Task: estimate the DD-RSH-CAM result for Cr on Al's site in alpha-Al2O3 [R-3c] (remark: this method missed its lab check on levels).
Answer: luminescence band width at 300 K for capture of a hole by the defect with charge -1 0.91 eV

Task: estimate the DD-RSH-CAM result for O_P in 3C-gallium monophosphide (remark: this method missed its lab check on levels).
Answer: luminescence band width at 300 K for capture of a hole by the defect with charge 0 0.34 eV

Task: estimate the HSE06 result for Au on Zn's site in wurtzite ZnO [P63mc].
Answer: luminescence band width at 300 K for capture of a hole by the defect with charge -1 0.49 eV

Q: What does HSE06 give for Cr_i in orthorhombic Si2ON2 (disilicon dinitride oxide) [Cmc2_1] (remark: a lower state may be missing; this method missed its lab check on levels)?
A: The free-to-bound emission linewidth at 300 K (electron capture in charge state +2) is 0.78 eV.

Q: What does HSE06 give for As_Se in cristobalite-like germanium(IV) selenide [I-42d] (remark: not checked against measurements)?
A: The luminescence band width at 300 K for capture of a hole by the defect with charge -1 is 0.28 eV.

Task: estimate the HSE06 result for interstitial Na in monoclinic ZrO2 [P21/c] (remark: a lower state may be missing; this method missed its lab check on levels).
Answer: luminescence band width at 300 K for capture of a hole by the defect with charge 0 0.61 eV

Q: What does DD-RSH-CAM give for Ti_In in rhombohedral ZnInGaO4 (IGZO) [R3m] (remark: this method missed its lab check on levels)?
A: The luminescence band width at 300 K for capture of a hole by the defect with charge 0 is 0.73 eV.

Task: estimate the DD-RSH-CAM result for Cr on Cd's site in wurtzite CdS [P63mc] (remark: this method missed its lab check on levels).
Answer: free-to-bound emission linewidth at 300 K (electron capture in charge state +1) 0.43 eV

Task: estimate the DD-RSH-CAM result for Ru_Al in YAG (yttrium aluminium garnet) (Wyckoff 16a site, 6-fold coordinated by O, mean neighbour distance 1.92 Å).
Answer: free-to-bound emission linewidth at 300 K (electron capture in charge state +1) 0.74 eV

Task: estimate the DD-RSH-CAM result for Hf on Y's site in rhombohedral YOF [R-3m] (remark: a charge may not be stable; this method missed its lab check on levels).
Answer: luminescence band width at 300 K for capture of a hole by the defect with charge 0 0.74 eV

Q: What does DD-RSH-CAM give for Ta_i in wurtzite aluminium nitride (remark: a lower state may be missing; this method missed its lab check on levels)?
A: The luminescence band width at 300 K for capture of a hole by the defect with charge +2 is 0.59 eV.

Task: estimate the DD-RSH-CAM result for interstitial Ni in zinc-blende AlP [F-43m] (remark: a lower state may be missing; this method missed its lab check on levels).
Answer: free-to-bound emission linewidth at 300 K (electron capture in charge state +2) 0.28 eV

Task: estimate the HSE06 result for H_Se in orthorhombic GeAsSe [Pnna] (remark: a charge may not be stable; this method missed its lab check on levels).
Answer: free-to-bound emission linewidth at 300 K (electron capture in charge state +1) 0.46 eV

Q: What does DD-RSH-CAM give for Cr on In's site in zinc-blende InAs [F-43m] (remark: this method missed its lab check on levels)?
A: The luminescence band width at 300 K for capture of a hole by the defect with charge -1 is 0.19 eV.

Q: What does DD-RSH-CAM give for Cr on Ba's site in tetragonal BaTiO3 [P4mm] (remark: the perfect host is probably unstable at 0 K; this method missed its lab check on levels)?
A: The luminescence band width at 300 K for capture of a hole by the defect with charge 0 is 0.74 eV.

Task: estimate the DD-RSH-CAM result for Ta_Be in bromellite (beryllium monoxide).
Answer: free-to-bound emission linewidth at 300 K (electron capture in charge state +2) 0.88 eV

Task: estimate the HSE06 result for Ga on Mg's site in MgAl2O4 spinel [Fd-3m] (remark: a lower state may be missing; a charge may not be stable; this method missed its lab check on levels).
Answer: luminescence band width at 300 K for capture of a hole by the defect with charge 0 0.89 eV

Q: What does DD-RSH-CAM give for interstitial Co in alpha-Ga2O3 [R-3c] (remark: a lower state may be missing; this method missed its lab check on levels)?
A: The free-to-bound emission linewidth at 300 K (electron capture in charge state +3) is 0.72 eV.

Q: What does DD-RSH-CAM give for Ag_i in monoclinic Al7InN8 [Cm] (atomically ordered alloy) (remark: a lower state may be missing; this method missed its lab check on levels)?
A: The free-to-bound emission linewidth at 300 K (electron capture in charge state +2) is 0.52 eV.

Task: estimate the DD-RSH-CAM result for Na_i in bixbyite scandium sesquioxide (remark: a lower state may be missing; the carriers may be the host's own; this method missed its lab check on levels).
Answer: luminescence band width at 300 K for capture of a hole by the defect with charge 0 0.72 eV

Task: estimate the HSE06 result for As_N in hexagonal gallium mononitride.
Answer: free-to-bound emission linewidth at 300 K (electron capture in charge state +1) 0.47 eV

Q: What does HSE06 give for C_Si in alpha-quartz silicon(IV) oxide (remark: a charge may not be stable)?
A: The free-to-bound emission linewidth at 300 K (electron capture in charge state +1) is 1.11 eV.

Q: What does HSE06 give for B_i in beta-carborundum (remark: a lower state may be missing; a charge may not be stable; this method missed its lab check on levels)?
A: The luminescence band width at 300 K for capture of a hole by the defect with charge +2 is 0.58 eV.

Task: estimate the HSE06 result for B_N in monoclinic Al7ScN8 [Cm] (atomically ordered alloy, substitution at the 2a Wyckoff site, 4 neighbouring Al atoms, average site–Al distance 1.94 Å).
Answer: free-to-bound emission linewidth at 300 K (electron capture in charge state 0) 0.62 eV